Calculations on Zr on the Ga site at the 180° domain boundary on the (10-10) plane in wurtzite GaN (zigzag inversion domain wall IDB*, defect charge +1, one defect in every 99 Å² of wall plane) with r²SCAN+rVV10 yield a distance from Zr to its nearest bonded neighbour at the lowest-energy domain-wall site of 2.04 Å, a QTAIM (Bader) net charge of Zr at its lowest-energy position at the domain wall of 2.32 e, a distance from Zr to its nearest bonded neighbor in the preferred domain of 2.05 Å and a Bader atomic charge of Zr in the domain where it is most stable of 2.31 e.
Calculations on Zr substituting for Hf at the 180° domain wall on (010) in ferroelectric orthorhombic (Pca2_1) HfO2 (with the tetragonal pattern kept and the polar layers in register, at -1% biaxial strain across the polar axis, charge 0, defect at (0, 0, 0) of the non-polar parent's cell, one defect per 53 Å² of wall) with r²SCAN+rVV10 yield a distance from Zr to its nearest bonded neighbour at the lowest-energy domain-wall site of 2.02 Å, a QTAIM (Bader) net charge of Zr at its lowest-energy position at the domain wall of 2.70 e, a distance from Zr to its nearest bonded neighbor in the preferred domain of 2.02 Å and a Bader atomic charge of Zr in the domain where it is most stable of 2.69 e.
With r²SCAN+rVV10, we obtain for Zr substituting for Hf at the 180° domain wall on (110) in ferroelectric orthorhombic (Pca2_1) Hf0.5Zr0.5O2 (with the tetragonal pattern reversed and the polar layers in register, cations ordered in planes that alternate along c, charge 0, defect at (0, 0, 0) of the non-polar parent's cell, one defect per 74 Å² of wall) a distance from Zr to its nearest bonded neighbour at the lowest-energy domain-wall site of 2.05 Å, a QTAIM (Bader) net charge of Zr at its lowest-energy position at the domain wall of 2.69 e, a distance from Zr to its nearest bonded neighbor in the preferred domain of 2.04 Å and a Bader atomic charge of Zr in the domain where it is most stable of 2.69 e.
With r²SCAN+rVV10, we obtain for Zr on the Al site at the 180° domain boundary on the (10-10) plane in wurtzite AlN (zigzag inversion domain wall IDB*, defect charge +1, one defect in every 185 Å² of wall plane) a distance from Zr to its nearest bonded neighbour at the lowest-energy domain-wall site of 2.03 Å, a QTAIM (Bader) net charge of Zr at its lowest-energy position at the domain wall of 2.32 e, a distance from Zr to its nearest bonded neighbor in the preferred domain of 2.04 Å and a Bader atomic charge of Zr in the domain where it is most stable of 2.30 e.